First-principles data

We ran r2SCAN meta-GGA on Ag1 Cu1 Pd1 Sn1 in I-4m2 and found that its formation energy per atom is -0.13 eV/atom.
When In1 La3 S1 in Pm-3m is calculated with WC, the N(E) within ~0.2 eV of E<sub>F</sub> is 0.657 states/eV per atom.